Computed values

[PBEsol] the asymmetric 103° grain boundary (2 -1 2)/(1 3 -4) in MnP-type RhSi (remark: not checked against measurements): EGB = 1.17 J m-2